Calculated properties

compound	space group	system	method	remark	result
wurtzite aluminium nitride	P6<sub>3</sub>mc	Zn<sub>Al</sub>-Zn<sub>Al</sub> complex, charge -1, spin 1/2, about Cs symmetry, nucleus: Al with 4 N at 1.86 to 1.90 Å, 1.86 Å from the atom with the most spin, mean of 2 alike	DD-PBE0 on HSE06 geometries	-	²⁷Al C<sub>Q</sub> 2.96 MHz; integrated spin magnetization in the atom's Voronoi volume -0.001 electrons
α-aluminum(III) oxide	-	C<sub>O</sub>-Cl<sub>O</sub> complex, charge 0, spin 1/2, about C1 symmetry, nucleus: Al with 5 O at 1.78 to 2.03 Å and 1 Cl at 2.28 Å, 4.86 Å from the atom with the most spin	PBEsol on HSE06 geometries	the sign means little, as η is near 1	²⁷Al C<sub>Q</sub> 4.88 MHz